CaLaCrVO₆ (space group Pc); r2SCAN+U; average Ca Bader charge: 1.61 e; average La Bader charge: 2.15 e; average Cr Bader charge: 1.88 e; average V Bader charge: 2.20 e; average O Bader charge: -1.31 e
PbWO₄I (space group C2/m); r2SCAN+rVV10; cell volume per atom: 21 A^3/atom